DFT-r2SCAN run on CaBaAsBr (space group R-3m, #166) finished: mean electron effective mass = 0.69 electron masses
TASK run on Cu2SiS2Se (space group Imm2) finished: mean electron effective mass = 0.35 electron masses
rSCAN run on CsRbTe (space group P42/mmc) finished: mean electron effective mass = 0.32 electron masses
mBEEF run on PbCaSr2S4 (space group P2/m, #10) (remark: doubtful) finished: mean electron effective mass = 0.43 electron masses
HSE06+D3(BJ) run on BiSb3Te4Br4 (space group Cm) finished: mean electron effective mass = 0.40 electron masses
DFT-r2SCAN run on LiNaGeF6 (space group P312) finished: mean electron effective mass = 0.70 electron masses
DFT-HSE06 run on Pb2SrBa3S8 (space group C2, #5) (remark: doubtful) finished: mean electron effective mass = 0.65 electron masses
BLYP run on MgHg2WN4 (space group I-42m) finished: mean electron effective mass = 0.39 electron masses